According to r2SCAN, monoclinic Rh3Si5 in C2/m, #12 (no spin) has a crystallographic density D_x of 6.16 g/cm^3, an atomization energy per atom of 5.52 eV atom⁻¹ and a DOS at E_F of 0.167 per eV per atom.

At the r2SCAN+rVV10 level, triclinic YCu5S4 in P-1, #2 shows a crystallographic density D_x of 5.39 g/cm^3, a decomposition energy ΔE_d (compound minus competing phases) of 39 meV atom⁻¹ and an atomization energy per atom of 4.48 eV atom⁻¹.